## phase III KNO3, under biaxial strain of -0.5% in the (10-10) plane
PBEsol results
remark: without LO-TO splitting
highest phonon wavenumber at q = 0 (without LO–TO splitting): 1382 cm^-1